Formula & Space group & System & measured & Method & Remark & Result \\
\hline
TiCoGe$_2$Si$_2$ & R3m, #160 & neutral point defect V$_{Si}$ (10-fold site), 24 atoms per supercell & - & MS2 & - & density of states within about 0.4 eV of the Fermi level 0.406 states/eV per atom \\
BeSnP$_2$ (110) surface & I$\bar{4}$2d, #122 & 9.5 Å thick layer & - & BLYP & doubtful: it includes the strain energy of another functional's geometry & surface energy 0.70 J/m² \\
hausmannite (manganese(II,III) oxide) & - & neutral point defect O$_{i}$, 28 atoms per supercell & - & DFT-PBE & not the ground state & largest shift of a host atom 0.633 Å \\
Zn4S2SeTe & R3m & neutral Se vacancy, 32-atom cell & - & HSE06@PBE & - & theoretical widest gap near the Fermi level 1.216 eV; theoretical gap between filled and empty levels 1.216 eV \\
ordered HfSe$_{0.5}$S$_{1.5}$ & - & atomically thin sheet & - & HSE03 & - & theoretical band gap 1.51 eV \\
Li$_2$Zn & Cm, #8 & neutral point defect V$_{Li}$ (site 1 of 2), 27 atoms per supercell & - & PBE+D3(BJ) & - & density of states within about 0.4 eV of the Fermi level 0.389 states/eV per atom \\
Na4PBr & R-3m & S substituting for Br, 1 in 4 & - & PET-OMat-S (machine-learned potential) & - & substitution energy 0.57 eV \\
KFe2As2 & I4/mmm & (101) surface, 3.6 Å film & - & DFT-PBE & - & mean distance to the nearest neighbour 2.539 Å; distance between the film's outermost nuclei 2.660 Å; shortest distance between two atoms 2.327 Å \\
Si$_2$CGe (11$\bar{2}$0) surface & R3m, #160 & 10.0 Å thick layer & - & DFT-PBE & doubtful & density of states within about 0.2 eV of the Fermi level 0.328 states/eV per atom \\
germanium disulfide & P4$_2$/nmc, #137 & atomically thin sheet, 2 layers thick & - & DFT (LDA) & - & electron affinity 4.11 eV \\
LaRu$_2$P$_2$ & I4/mmm, #139 & - & - & DFT-PBEsol & - & formation energy -1.08 eV per atom \\
wurtzite boron nitride (11$\bar{2}$0) surface & - & 3.8 Å thick layer & bulk BN (h-BN, P63/mmc): band gap 5.9 eV (approximate) & HSE03 & - & theoretical band gap 3.23 eV \\
BiSbSeTe$_2$ & C2/m, #12 & atomically thin sheet, 3 layers thick & - & r²SCAN+rVV10 & - & electron affinity 4.51 eV \\
TaWSi4 & C2/m & neutral W vacancy, 36-atom cell & - & DFT-r2SCAN & - & density of states within about 0.4 eV of the Fermi level 0.282 states/eV per atom \\
YScAlN$_3$ (11$\bar{2}$0) surface & P3m1, #156 & 9.5 Å thick layer & - & DFT-PBEsol & - & electron affinity 2.31 eV \\
Nb$_2$MoCo$_9$ & R3m, #160 & - & - & SevenNet-l3i5 (machine-learned potential) & - & formation energy -0.15 eV per atom \\
CuAl3 & C2/m & Ga substituting for Al (next to 8 Al and 4 Cu), 3.33% Ga & - & DFT-PBE & - & density of states within about 0.4 eV of the Fermi level 0.340 states/eV per atom \\
BaNaP$_6$ & Cm, #8 & point defect Hf$_{Na}$, sublattice concentration 1/4 & - & PET-OMat-S (machine-learned potential) & - & substitution energy -0.32 eV \\
AlB2-type MnB2 & P6/mmm & neutral B vacancy, 24-atom cell & - & DFT (LDA) & - & density of states within about 0.4 eV of the Fermi level 0.398 states/eV per atom; net spin moment of the cell 0.000 μB; largest spin moment on one atom 1.994 μB \\
Ba6N2BiSb & P-6m2 & - & - & DFT-r2SCAN & - & volume 33.8 Å³ per atom \\
ordered PbS$_{0.8}$Se$_{0.2}$ & C2/m, #12 & neutral point defect Se$_{S}$ (site 2 of 2), 30 atoms per supercell & - & HSE06@PBE & - & theoretical widest gap near the Fermi level 0.541 eV; theoretical gap between filled and empty levels 0.541 eV \\
TiRuNiAl & P4mm, #99 & - & - & DFT-PBEsol & - & lattice constant a 3.037 Å; lattice constant c 5.693 Å; density 7.422 g/cm³; mean distance to the nearest neighbour 2.553 Å; shortest distance between two atoms 2.540 Å \\
ordered Cd$_{0.25}$Mg$_{0.5}$Zn$_{0.25}$Te & Pm, #6 & - & - & DFT (LDA) & - & hole mass (harmonic mean over directions) 0.330 m_e; energy of mixing from CdZn3Te4 and CdMg3Te4 in the Pm structure 11.02 meV/atom \\
MgInAlO$_4$ & Imma, #74 & neutral point defect Al$_{In}$, 28-atom host supercell, chemical potentials taken from the elemental phases & - & DFT-r2SCAN & doubtful & formation energy -4.07 eV \\
MgAg2 & - & (001) film, about 10 Å thick ({0001} on the underlying hexagonal axes), with Al for the outermost Ag & - & DFT-PBE & - & density of states within about 0.2 eV of the Fermi level 0.289 states/eV per atom \\
AgAl (10$\bar{1}$1) surface & R$\bar{3}$m, #166 & 10.2 Å thick layer & - & PW91 & doubtful & density of states within about 0.2 eV of the Fermi level 0.293 states/eV per atom \\
Pb$_3$Cd$_2$S$_3$Te$_2$ & R3m, #160 & - & - & DFT-PBEsol & - & lattice constant a 4.203 Å; lattice constant c 51.09 Å; density 7.635 g/cm³; mean distance to the nearest neighbour 2.905 Å; shortest distance between two atoms 2.786 Å \\
fcc palladium (001) surface & - & 7.9 Å thick layer & Pd (fcc, Fm-3m): mean surface energy 2.1 J/m² & SevenNet-0 (machine-learned potential) & - & surface energy 1.27 J/m² \\
hexagonal diamond silicon & - & neutral point defect Li$_{i}$, 36-atom host supercell, chemical potentials taken from the elemental phases & - & DFT-PBEsol & - & formation energy 0.07 eV \\
NiAl$_4$ (110) surface & I4/m, #87 & 17.3 Å thick layer & - & DFT-PBEsol & - & work function 4.40 eV \\
PdAuSn8 & C222 & (010) surface, 11.8 Å film & - & DFT-PBE & - & mean distance to the nearest neighbour 2.810 Å; distance between the film's outermost nuclei 8.685 Å; shortest distance between two atoms 2.770 Å \\
SnGe2N4 & P21/m & (010) surface, 8.0 Å film & - & DFT-r2SCAN & - & mean distance to the nearest neighbour 1.836 Å; distance between the film's outermost nuclei 6.997 Å; shortest distance between two atoms 1.724 Å \\